{"formula": "cubic boron nitride", "case": "Cr_B, charge -1, spin 2, about Cs symmetry, nucleus: B with 4 N at 1.49 to 1.59 Å, 2.6 Å from the atom with the most spin, mean of 4 alike", "xc": "r2SCAN on HSE06 geometries", "¹¹B nuclear quadrupole coupling eQV_zz/h [MHz]": -0.61, "spin density integrated over the atom's Voronoi cell [electrons]": 0.027}
{"formula": "aq. Br₂ oxidation of In(OH)₂(H₂O)-AsH₂ (In-As bond, InAs cluster model)", "case": "3 additional explicit waters, etchant concentration 1 mol L⁻¹, via a stepwise oxidation mechanism, not the lowest route located", "xc": "LC-ωPBE-D3(BJ)/SMD//B3LYP-D4", "remark": "this method missed its lab check; rough, as a constrained structure stands in for a saddle; the metal has fewer neighbors than in many solids, so may react far more easily than its film; the metal may hold too few waters; ωB97M-V's barriers on metals are below measured ones", "Gibbs energy of activation at 25 °C taken as the largest increase from the reactants or any preceding minimum [kJ mol⁻¹]": 7.0}
{"formula": "amorphous In-Ga-Zn oxide (In:Ga:Zn = 1:1:2)", "case": "O atom (bonded to 1 In, 1 Ga and 1 Zn; 2.82 Å from the defect) at an O vacancy with one H 4.8 Å away (charge -1; as H on metal; the missing O was bonded to 1 In and 2 Zn; the metals nearest to the vacant site are In at 1.4 Å, Zn at 2.0 Å, Zn at 2.5 Å, Zn at 3.1 Å and Zn at 3.3 Å)", "xc": "DFT (r2SCAN)", "remark": "not checked against measurements; a learned potential made the glass; metals trap two of the electrons, and in HSE06 such forms are almost never as stable as charge +1; without the cell's charged background, about 0.2 eV higher per unit of positive charge; with the core hole its sign may differ", "ΔE_B(O 1s, initial state) with respect to the pristine-film O average [eV]": -0.35, "initial-state contribution to the O 1s binding energy shift, referenced to the same atom with no defect present [eV]": -0.50}
{"formula": "Ru(tmm)(CO)3 adsorbed on Al-terminated RuAl(100) precovered with 5.0 C2H5 per nm²", "case": "1.61 nm² cell, tmm: trimethylenemethane", "xc": "rev-vdW-DF2", "total net Bader charge summed over the adsorbate atoms [e]": -0.02, "ΔWF on adsorption [eV]": -0.39, "highest harmonic wavenumber of the adsorbate [cm⁻¹]": 3139}
{"formula": "amorphous ternary oxide containing indium and gallium in a mole ratio of 1 to 2", "case": "In atom (neighbours O at 2.06, 2.09, 2.09, 2.18, 2.40 and 2.53 Å; nearest metal Ga at 2.95 Å; 2.69 Å from the defect) at interstitial H (charge +1; as a hydroxyl; nearest metals Ga at 2.5 Å, In at 2.6 Å, Ga at 2.6 Å, In at 2.7 Å and In at 2.9 Å)", "xc": "LAK ΔSCF on r2SCAN geometries", "remark": "not checked against measurements; a learned potential made the glass; without the cell's charged background, about 0.2 eV higher per unit of positive charge", "ΔE_B(In 3d) with respect to the pristine-film In average [eV]": 0.56}
{"formula": "a 6-atom Co cluster on hydroxylated monoclinic HfO2(-111), with 2.3 terminal OH and 2.3 bridging OH per nm²", "case": "lowest form found, unreacted with the surface", "xc": "DFT (PBEsol)", "remark": "the same calculation in r2SCAN+rVV10 missed its lab check; rests on an intact structure that is metastable against reacting with the surface", "E_b/n relative to isolated adatoms (positive = attractive) [eV]": 0.93, "E_detach (one atom to an isolated adatom) [eV]": 1.00, "formation energy per metal atom (reference: bulk metal) [eV]": 2.02, "per-atom atomization energy of the supported cluster, to free atoms and the bare surface [eV]": 3.80, "energy to split into supported clusters of 4 and 2 atoms [eV]": 1.99, "energy to split into supported clusters of 3 and 3 atoms [eV]": 1.90}
{"formula": "OH-terminated amorphous InGaZnO₄ (6.9 OH nm⁻²)", "case": "band of the antisymmetric C-H stretch of CH3 bonded to C (6 modes per cell) at the reacting site before the step O-SiH2(NHtBu)* + H2O → O-SiH2(OH)* + tBuNH2 (earlier: SiH2(NHtBu)2 binds at O-H and loses NHtBu as tBuNH2), A_cell = 1.2 nm²", "xc": "DFT (PBEsol)", "remark": "one small patch, and a learned potential made the glass", "avg. bond length (stretching bonds) [Å]": 1.104}
{"formula": "clean Cu(111)", "case": "reaction SiCl4 → SiCl3* + Cl* (dissociative adsorption), lateral cell area of 0.88 nm²", "xc": "r2SCAN+rVV10", "ZPE contribution to the surface reaction barrier E_a, referenced to the adsorbed reactant [eV]": -0.03, "zero-point correction to E_TS, with the separated reactants as the zero of energy [eV]": -0.03, "ZPE correction to the adsorption energy of the unreacted adsorbed state [eV]": 0.00, "ZPE(product) − ZPE(separated reactants) [eV]": -0.03}
{"formula": "β-Si3N4(0001) with 6.0 NH2 and 6.0 NH per nm²", "case": "C atom (in a molecule with no bond to the surface; bonded to 3 H and C; one of 4 alike) of intact adsorbed Hf(NEtMe)4, coverage 0.67 per nm²", "xc": "HSE06 ΔSCF on r2SCAN+rVV10 geometries", "remark": "not checked against measurements", "C 1s binding energy shift relative to C bonded to 3 H and one C in gas-phase Hf(NEtMe)4 [eV]": -0.48}
{"formula": "amorphous Ga2O3", "case": "O atom (bonded to 3 Ga; 2.94 Å from the defect) at an O vacancy (charge +2; the missing O was bonded to 3 Ga; nearest metals Ga at 1.8 Å, Ga at 2.1 Å, Ga at 2.4 Å, Ga at 2.8 Å and Ga at 3.3 Å)", "xc": "LAK on r2SCAN geometries", "remark": "such values missed their lab check; a learned potential made the glass; the structure isn't a minimum in HSE06; includes a lasting rearrangement of the glass; the sign means little, as η is near 1", "¹⁷O NMR quadrupolar coupling parameter C_Q [MHz]": 4.26}
{"formula": "InSb (space group F-43m) doped with 9.0×10²⁰ cm⁻³ S occupying 6.25% of the Sb sublattice", "case": "regular array of uncharged dopant atoms, r2SCAN+rVV10-optimized cell of the undoped host, spin-orbit effects omitted", "xc": "HSE06 on r2SCAN geometries", "remark": "not checked against measurements", "free-electron-to-donor ratio n/N_D": 1, "theoretical host E_g without dopants [eV]": 0.315}
{"formula": "cubic yttria", "case": "N_O-Al_Y pair, charge +3, C1 symmetry, local vibrational mode: the 6th highest of 6", "xc": "DFT (r2SCAN)", "remark": "its lab check passed, but had no case like this; may lie within the host's longitudinal optical band", "ω_harm [cm⁻¹]": 629}